DFT results

Within PBEsol on r²SCAN geometries, Ta substituting for Ru in amorphous Ru$_{50}$Ti$_{50}$ (site-averaged) (remark: the same calculation in r2SCAN missed its lab check; a learned potential made the glass; only 2 sites gave a value; sites were chosen for an easy hop of the host's atom) is found to have a Q − Q$_{self}$ for the vacancy hop, with Ru as the self-diffusing atom (barrier difference less binding) of 0.21 eV.
Within RPBE on r²SCAN geometries, In substituting for Ru in amorphous Ru$_{70}$Ta$_{30}$ (site-averaged) (remark: the same calculation in r2SCAN missed its lab check; a learned potential made the glass; only 2 sites gave a value; sites were chosen for an easy hop of the host's atom) is found to have a Q − Q$_{self}$ for the vacancy hop, with Ru as the self-diffusing atom (barrier difference less binding) of -1.13 eV.